{"compound": "the reaction H2* → 2 H* on Ru(0001) precovered with 1.3 cymene per nm²", "system": "1.59 nm² cell, cymene: p-cymene", "method": "RPBE//rev-vdW-DF2", "remark": "the clean surface's cell may differ in width; the top lies below the separated reactants or products", "energy of the transition state less that on the clean surface, both relative to the gas [eV]": 0.04}
{"compound": "reaction in which H₂O₂ oxidises the Ge–Ge bond of the germanium model fragment GeH(GeH₃)(OH)-GeH₃ in an aqueous medium", "system": "microsolvated by 3 additional H2O, c(etchant) = 1 mol/L, oxidation in multiple steps", "method": "B3LYP-D4/C-PCM", "remark": "this method missed its lab check; ωB97M-V's barriers for Ge and SiGe are far above those from measured etch rates", "Gibbs energy rise at 25 °C (between the two points that set ωB97M-V's barrier) [kJ/mol]": 138.1}
{"compound": "Ru(CH2C(CH)CH2) adsorbed on Al-terminated RuAl(100)", "method": "r2SCAN+rVV10//rev-vdW-DF2", "remark": "the same calculation in rev-vdW-DF2 missed its lab check", "formation energy (against Ru(s), CH4(g) and H2(g)) [eV]": 5.77}
{"compound": "outward diffusion of N at the Rh(111) surface", "system": "1.8 N atoms/nm², from its most stable site 2.15 to 4.3 Å deep to that up to 2.15 Å deep", "method": "RPBE on rescaled rev-vdW-DF2 geometries", "overall barrier (without zero-point energy) [eV]": 1.59}